With r2SCAN+rVV10, we obtain for the etch step (*O)3SiF + HF(g) + MeOH(g) → (*O)2SiF2 + *OH + CH3OH(g) (HF breaking the Si-O back bond, with MeOH as the proton's relay) on amorphous SiO2 with 4.1 OH per nm² (at the Si that starts bonded to F at 1.58, O at 1.60, O at 1.61 and O at 1.63 Å, whose 1.63 Å bond breaks, 1.45 nm² cell) (remark: one patch of a glass that a learned potential made; one site of one small amorphous model; the reference surface relaxed to a lower form; the surface is metastable, as it has a lower form) a position of the slab's highest filled level prior to reaction, with the vacuum level set to zero of -8.31 eV, a LUMO level of the slab before the etch step (E_vac = 0) of -2.09 eV, an E_HOMO of the reacted slab (E_vac = 0, any gas product removed) of -8.38 eV and a lowest unoccupied energy level of the slab relative to vacuum after the reaction step and removal of any gaseous product of -2.05 eV.